Simulation summary

Task: estimate the r²SCAN result for Ti₄CON₂ in P2/m.
Answer: mean Ti Bader volume 7.9 Å³, mean C Bader volume 12.4 Å³, mean O Bader volume 10.9 Å³ and mean N Bader volume 11.3 Å³

Q: What does r²SCAN give for Ir2SnGe in P21/c?
A: The mean Ir Bader volume is 19.7 Å³, the mean Sn Bader volume is 16.8 Å³ and the mean Ge Bader volume is 12.6 Å³.